Within r²SCAN, the bound vacancy–oxygen pair in Zr [P63/mmc] (O coordinated by 5 Zr) is found to have a shortest O-Zr distance of 2.20 Å, a distance of O from the nearest ideal Zr site (an occupied one) of 2.17 Å and a distance of O from the nearest vacated Zr site of 2.4 Å.